{"compound": "Rh8Lu6O21", "space_group": "C2/c", "method": "r2SCAN", "remark": "the magnetic order is undecided", "net magnetic moment μ [μB per atom]": 0.03}
{"compound": "LiCu7Mo3O20Cl", "space_group": "Pm", "method": "HSE06", "remark": "the magnetic order is undecided", "net magnetic moment μ [μB per atom]": 0.03}
{"compound": "AgKCsPO4", "space_group": "Pnma", "method": "r2SCAN", "net magnetic moment μ [μB per atom]": 0.00}
{"compound": "AuHf3N2", "space_group": "P63/mmc", "method": "r2SCAN", "net magnetic moment μ [μB per atom]": 0.00}
{"compound": "K2Sc6Se6S3", "space_group": "P2/m", "method": "r2SCAN", "net magnetic moment μ [μB per atom]": 0.00}
{"compound": "TiZr2Se2", "space_group": "I4/mmm", "method": "r2SCAN+rVV10", "net magnetic moment μ [μB per atom]": 0.00}
{"compound": "FeMgSi2N4", "space_group": "Pc", "method": "r2SCAN", "net magnetic moment μ [μB per atom]": 0.00}
{"compound": "YPd5Bi2", "space_group": "I4/mmm", "method": "r2SCAN", "net magnetic moment μ [μB per atom]": 0.00}
{"compound": "Pa2Ba2O7", "space_group": "Fd-3m", "method": "r2SCAN", "net magnetic moment μ [μB per atom]": 0.00}
{"compound": "AcWO4Cl", "space_group": "C2/m", "method": "r2SCAN", "net magnetic moment μ [μB per atom]": 0.00}
{"compound": "VMn4N5", "space_group": "I4/m", "method": "r2SCAN", "net magnetic moment μ [μB per atom]": 0.00}
{"compound": "Cs2Ba5S2", "space_group": "P-3m1", "method": "r2SCAN+rVV10", "net magnetic moment μ [μB per atom]": 0.28}
{"compound": "IrGd5Sb4", "space_group": "I4/m", "method": "r2SCAN+rVV10", "remark": "the magnetic order is undecided", "net magnetic moment μ [μB per atom]": 0.70}
{"compound": "Zn2Pt5Hf", "space_group": "I4/mmm", "method": "r2SCAN", "net magnetic moment μ [μB per atom]": 0.00}
{"compound": "Ge3I4Br2", "space_group": "P-3m1", "method": "r2SCAN+D4", "net magnetic moment μ [μB per atom]": 0.00}
{"compound": "PbTl15Au31NiSb2As2P28", "space_group": "Pm", "method": "LDA", "net magnetic moment μ [μB per atom]": 0.00}
{"compound": "VLu2N2S2", "space_group": "I4_1/acd", "method": "r2SCAN", "remark": "the magnetic order is undecided", "net magnetic moment μ [μB per atom]": 0.14}
{"compound": "Th3As5S", "space_group": "C2/m", "method": "r2SCAN", "net magnetic moment μ [μB per atom]": 0.00}
{"compound": "ordered Ba0.75Sr0.25O", "space_group": "Pm-3m", "method": "HSE06", "net magnetic moment μ [μB per atom]": 0.00}
{"compound": "Pt5LuSi", "space_group": "P4/mmm", "method": "r2SCAN", "net magnetic moment μ [μB per atom]": 0.00}
{"compound": "Ir3Se6Br2", "space_group": "R-3", "method": "r2SCAN", "net magnetic moment μ [μB per atom]": 0.00}
{"compound": "ordered Sr0.5Ca0.5O2", "space_group": "R-3", "method": "r2SCAN", "net magnetic moment μ [μB per atom]": 0.00}
{"compound": "CuGd2RbO4", "space_group": "P-3m1", "method": "r2SCAN+U+rVV10", "net magnetic moment μ [μB per atom]": 0.00}
{"compound": "SnCa4S5", "space_group": "C2/m", "method": "r2SCAN", "net magnetic moment μ [μB per atom]": 0.00}